Computed values

Formula & Case & Theory & Remark & Result \\
\hline
H_i point defect near the interface of a-SiO₂ on a-InGaZnO₄ & 0.6 Å into the amorphous SiO2 from interface 2, bonded to 1 O at charge +1, bonded to 1 Si at charge -1 & TASK & one site in one model; its depth differs with its charge; the same calculation in HSE06 missed its lab check & (+1/-1) charge transition level above the a-InGaZnO₄ VBM 2.46 eV \\
V_O near the a-Al₂O₃/a-InGaZnO₄ interface & 2.0 Å into the amorphous Al2O3 from interface 1 & DFT-r2SCAN & one site in one model; one charge is only metastable; a lower structure may be missing; the same calculation in HSE06 missed its lab check & (+2/+1) charge transition level above the a-InGaZnO₄ VBM 2.47 eV; (+2/0) charge transition level above the a-InGaZnO₄ VBM 2.01 eV \\